Calculated properties

[TPSS] monoclinic Zn₄HgS₃Se₂ [Cm]: calculated direct band gap = 0.426 eV
[HSE] orthorhombic Zn₅S₃SeTe [Imm2], -0.5% (001) biaxial strain: calculated direct band gap = 2.186 eV
[HSE06@PBE] hexagonal SnSiC₂ [P6₃mc], ε_[11-20] = -0.75%, uniaxial: calculated direct band gap = 3.350 eV
[GGA-PBEsol] orthorhombic TiZrSrBaO₆ [Pmm2]: calculated direct band gap = 2.477 eV